Calculated properties

* tetragonal Al₈Mn₄Tb (I4/mmm): GGA-PBE lattice constant a 8.842 Å, lattice constant c 5.032 Å
* rhombohedral CuCoSi₄ (R3̄m), at 4 GPa: GGA-PBEsol lattice constant a 3.823 Å, lattice constant c 18.65 Å, density 4.958 g/cm³, mean distance to the nearest neighbour 2.294 Å, shortest distance from Co to its first shell of neighbours 2.257 Å, longest distance from Co to its first shell of neighbours 2.312 Å
* monoclinic Pb₂SeTe (Pm), +3% biaxial strain in the (010) plane: r²SCAN lattice constant a 8.022 Å, lattice constant b 4.408 Å, lattice constant c 11.41 Å, density 7.668 g/cm³, mean distance to the nearest neighbour 3.042 Å, shortest distance from Se to its first shell of neighbours 2.934 Å
* orthorhombic CuAsF₄ (Cmmm): GGA-PBEsol lattice constant a 6.731 Å, lattice constant b 7.101 Å, lattice constant c 3.333 Å, density 4.471 g/cm³, mean distance to the nearest neighbour 2.082 Å, shortest distance from As to its first shell of neighbours 2.017 Å
* rhombohedral Ge₇SeTe₆ (R3), -2.4% biaxial strain in the (0001) plane: r²SCAN lattice constant a 10.71 Å, lattice constant c 11.47 Å, density 5.919 g/cm³, mean distance to the nearest neighbour 2.710 Å, shortest distance from Se to its first shell of neighbours 2.588 Å, longest distance from Se to its first shell of neighbours 2.588 Å
* AgAsO2 (C2): GGA-PBEsol lattice constant a 9.254 Å, lattice constant b 4.456 Å, lattice constant c 6.696 Å, density 5.501 g/cm³, mean distance to the nearest neighbour 1.896 Å, β of the conventional cell 110.1 °
* BaMnWSnO6 (F-43m): GGA-PBEsol lattice constant a 8.056 Å, density 7.507 g/cm³, mean distance to the nearest neighbour 2.134 Å
* monoclinic Pd₂Pt₂GeSi₃ (Pm), -2.25% uniaxial strain along [010]: GGA-PBEsol lattice constant a 5.644 Å, lattice constant b 3.490 Å, lattice constant c 6.085 Å, density 10.53 g/cm³, mean distance to the nearest neighbour 2.445 Å, shortest distance from Pt to its first shell of neighbours 2.409 Å
* rhombohedral Zr₃SrO₆ (R32), at 15 GPa: GGA-PBEsol lattice constant a 5.822 Å, lattice constant c 12.25 Å, density 6.337 g/cm³, mean distance to the nearest neighbour 2.072 Å, shortest distance from O to its first shell of neighbours 2.014 Å, longest distance from O to its first shell of neighbours 2.178 Å
* tetragonal ScGaLa₂O₆ (P4/mmm), at 10 GPa: DFT-LDA lattice constant a 3.872 Å, lattice constant c 7.636 Å, density 7.087 g/cm³, mean distance to the nearest neighbour 2.059 Å, shortest distance from O to its first shell of neighbours 1.843 Å, longest distance from O to its first shell of neighbours 1.975 Å
* HfZrCN (P2/m), -1.5% uniaxial strain along [001]: GGA-PBEsol lattice constant a 5.634 Å, lattice constant b 3.251 Å, lattice constant c 5.535 Å, density 10.27 g/cm³, mean distance to the nearest neighbour 2.274 Å, shortest distance from N to its first shell of neighbours 2.283 Å
* monoclinic VScBa₃O₆ (C2/c): PBE+U lattice constant a 9.644 Å, lattice constant b 10.35 Å, lattice constant c 7.043 Å, β of the conventional cell 96.50 °
* tetragonal Ga₂InP₃ (I4̄m2): GGA-PBEsol lattice constant a 3.941 Å, lattice constant c 16.82 Å, density 4.412 g/cm³, mean distance to the nearest neighbour 2.395 Å
* rhombohedral Sn₇Mn₁₈Mg₃ (R3): GGA-PBE lattice constant a 11.53 Å, lattice constant c 11.43 Å
* rhombohedral Al₂PBi (R3̄m): GGA-PBEsol lattice constant a 3.691 Å, lattice constant c 20.83 Å, density 5.960 g/cm³, mean distance to the nearest neighbour 2.644 Å, shortest distance from Bi to its first shell of neighbours 3.005 Å, longest distance from Bi to its first shell of neighbours 3.005 Å
* Eu2FeC4 (Ibam): PBE+U lattice constant a 7.726 Å, lattice constant b 10.72 Å, lattice constant c 5.195 Å
* monoclinic CuCrO₂ (cuprous chromite) (C2/m), +0.5% biaxial strain in the (001) plane: GGA-PBEsol lattice constant a 4.955 Å, lattice constant b 2.973 Å, lattice constant c 5.948 Å, density 5.795 g/cm³, mean distance to the nearest neighbour 1.872 Å, shortest distance from Cr to its first shell of neighbours 1.974 Å
* monoclinic Ge₂Sb₂Te₅ (GST-225) (Cm): r²SCAN lattice constant a 13.59 Å, lattice constant b 6.083 Å, lattice constant c 9.586 Å, density 5.954 g/cm³, mean distance to the nearest neighbour 2.817 Å, β of the conventional cell 133.7 °; vs observed: Ge2Sb2Te5 (trigonal, P-3m1): density 6.35 g/cm³ (single crystal, X-ray density)
* monoclinic GaTl₂InSe₄ (P2/m), +1% biaxial strain in the (001) plane: GGA-PBEsol lattice constant a 6.881 Å, lattice constant b 3.951 Å, lattice constant c 7.432 Å, density 7.474 g/cm³, mean distance to the nearest neighbour 2.804 Å, shortest distance from In to its first shell of neighbours 2.759 Å
* cubic FePd (iron palladium) (Pm3̄m): r²SCAN (remark: not the ground state) lattice constant a 3.040 Å, density 9.593 g/cm³, mean distance to the nearest neighbour 2.633 Å
* NbSnTe4 (P3m1): rVV10 lattice constant a 3.959 Å, lattice constant c 13.80 Å, density 6.400 g/cm³, mean distance to the nearest neighbour 2.928 Å, shortest distance from Te to its first shell of neighbours 2.880 Å, longest distance from Te to its first shell of neighbours 2.980 Å
* monoclinic MoTa₂C₃ (C2/m), -1.5% uniaxial strain along [001]: r²SCAN lattice constant a 13.69 Å, lattice constant b 3.160 Å, lattice constant c 6.169 Å, density 12.61 g/cm³, mean distance to the nearest neighbour 2.199 Å, shortest distance from Ta to its first shell of neighbours 2.189 Å
* Al2Ga2SiO8 (C2/m), -0.8% uniaxial strain along [100]: GGA-PBEsol lattice constant a 11.90 Å, lattice constant b 2.899 Å, lattice constant c 9.188 Å, density 4.510 g/cm³, mean distance to the nearest neighbour 1.815 Å, shortest distance from Al to its first shell of neighbours 1.861 Å
* orthorhombic MnScBaO₄ (Pnma): PBE+U lattice constant a 6.528 Å, lattice constant b 6.139 Å, lattice constant c 12.37 Å
* tetragonal SnPbSeTe (P4/mmm): DFT-LDA lattice constant a 4.354 Å, lattice constant c 6.128 Å, density 7.611 g/cm³, mean distance to the nearest neighbour 3.064 Å, shortest distance from Te to its first shell of neighbours 3.064 Å, longest distance from Te to its first shell of neighbours 3.079 Å
* monoclinic Ti₂ZrHfO₈ (Pm): GGA-PBE lattice constant a 6.238 Å, lattice constant b 3.896 Å, lattice constant c 9.381 Å, density 3.595 g/cm³, mean distance to the nearest neighbour 1.897 Å, β of the conventional cell 91.38 °
* orthorhombic Al₈Ni₂TbEr (Cmmm): GGA-PBE lattice constant a 11.57 Å, lattice constant b 17.79 Å, lattice constant c 4.054 Å
* orthorhombic RuGdC₄ (Pbam): PBE+U lattice constant a 8.376 Å, lattice constant b 9.349 Å, lattice constant c 3.345 Å
* monoclinic TiSi₂O₆ (C2), at 5 GPa: GGA-PBE lattice constant a 8.987 Å, lattice constant b 4.736 Å, lattice constant c 5.479 Å, density 2.849 g/cm³, mean distance to the nearest neighbour 1.646 Å, shortest distance from O to its first shell of neighbours 1.621 Å
* PbMg3S4 (R3m), at 3 GPa: GGA-PBE lattice constant a 4.003 Å, lattice constant c 42.12 Å, density 3.481 g/cm³, mean distance to the nearest neighbour 2.469 Å, shortest distance from Pb to its first shell of neighbours 2.741 Å, longest distance from Pb to its first shell of neighbours 2.988 Å
* hexagonal MnW₄Er₉ (P6₃/mmc): GGA-PBE lattice constant a 9.401 Å, lattice constant c 8.793 Å
* orthorhombic RhMn₂La₂Si₅ (Ibam): GGA-PBE lattice constant a 9.867 Å, lattice constant b 12.11 Å, lattice constant c 5.792 Å